monoclinic hafnia, complex formed by a Hf-site vacancy and W incorporated on the Hf sublattice, charge -3, spin 1/2, about C1 symmetry, nucleus: O with 3 Hf at 2.08 to 2.27 Å and 1 W at 2.31 Å, 2.31 Å from the atom with the most spin
functional: DD-PBE0 on HSE06 geometries
isotropic ¹⁷O hyperfine coupling a: -3.67 MHz
axial ¹⁷O hyperfine coupling b (A∥ = a + 2b): -3.09 MHz
quadrupole coupling eQVzz/h of ¹⁷O: -1.19 MHz
net spin on the atom (in its Voronoi cell): 0.027 electrons